{"formula": "pyrochlore Y₂V₂O₇", "case": "+0.75% biaxial strain in the (111) plane", "xc": "HSE", "max. atomic spin moment ms [Bohr magnetons]": 1.009}
{"formula": "MnPtSe₃S", "sg": "No. 6", "case": "spins parallel", "xc": "r2SCAN+rVV10", "max. atomic spin moment ms [Bohr magnetons]": 3.367}
{"formula": "Cr2OSeBr2", "sg": "Pmmn", "case": "at 1 GPa", "xc": "r²SCAN", "max. atomic spin moment ms [Bohr magnetons]": 2.878}
{"formula": "Sn₂MnSe₃S₃", "sg": "No. 8", "xc": "HSE", "max. atomic spin moment ms [Bohr magnetons]": 3.713}